Computed values

Calculations on PbSnO3/Ba0.5Sr0.5Zr0.25Sn0.75O3, strained to PbSnO3 (001) with a dielectric-dependent hybrid + SOC (remark: this method failed a lab check: barrier for electrons) yield a band offset CBM(Ba0.5Sr0.5Zr0.25Sn0.75O3) − CBM(PbSnO3) of 1.095 eV. With HSE06 + SOC, we obtain for Al0.125Ga0.875As0.625P0.375/GaAs, strained to GaAs (001) a band offset CBM(GaAs) − CBM(Al0.125Ga0.875As0.625P0.375) of -0.254 eV, a band offset VBM(Al0.125Ga0.875As0.625P0.375) − VBM(GaAs) of -0.176 eV, a calculated bandgap of Al0.125Ga0.875As0.625P0.375 of 1.734 eV and a calculated bandgap of GaAs of 1.304 eV. With HSE06 + SOC, we obtain for Al0.25Ga0.75As/In0.1875Al0.8125As on GaAs(001) a band offset CBM(In0.1875Al0.8125As) − CBM(Al0.25Ga0.75As) of -0.042 eV, a band offset VBM(Al0.25Ga0.75As) − VBM(In0.1875Al0.8125As) of 0.266 eV, a calculated bandgap of Al0.25Ga0.75As of 1.623 eV and a calculated bandgap of In0.1875Al0.8125As of 1.848 eV. Calculations on AlGaAs (Al fraction 0.625)/InAlP (In fraction 0.3125), strained to Al0.625Ga0.375As (001) with HSE06 + SOC yield a band offset CBM(In0.3125Al0.6875P) − CBM(Al0.625Ga0.375As) of -0.347 eV, a band offset VBM(Al0.625Ga0.375As) − VBM(In0.3125Al0.6875P) of 0.448 eV, a calculated bandgap of Al0.625Ga0.375As of 1.969 eV and a calculated bandgap of In0.3125Al0.6875P of 2.070 eV.